We ran r²SCAN+rVV10 on TlCdSeCl (P3m1) and found that its CBM effective mass is 0.24 mₑ.
We ran r²SCAN+rVV10 on C$_{11}$H$_{10}$MoNO$_4$Pt (P-1) and found that its CBM effective mass is 25.00 mₑ.
We ran r2SCAN meta-GGA on KCoS2 (P-3m1) and found that its CBM effective mass is 0.76 mₑ.
We ran r²SCAN+rVV10 on cesium tetrachlorocuprate (Pnma) and found that its CBM effective mass is 6.20 mₑ.
We ran r²SCAN+rVV10 on C10H28Cl2N2O2S2 (P-1) and found that its CBM effective mass is 2.00 mₑ.
We ran r²SCAN+rVV10 on AgAtCl$_2$ (C2/m) and found that its CBM effective mass is 0.47 mₑ.
When Li$_3$Ni$_3$O$_3$F$_5$ (Cm) is calculated with r²SCAN+U, the CBM effective mass is 1.60 mₑ.
We ran r2SCAN meta-GGA on BaSrYSbO$_6$ (P222) and found that its CBM effective mass is 0.44 mₑ.
When Tl$_2$InTiBr$_6$ (P-1) is calculated with r²SCAN+U+rVV10, the CBM effective mass is 2.10 mₑ.
When Li2WO4-IV (C2/c) is calculated with r2SCAN meta-GGA, the CBM effective mass is 6.60 mₑ.
We ran r2SCAN meta-GGA on NaLiThF$_6$ (P4$_2$nm) and found that its CBM effective mass is 17.00 mₑ.
When Ba(OH)F (Pmn21) is calculated with r2SCAN meta-GGA, the CBM effective mass is 0.51 mₑ.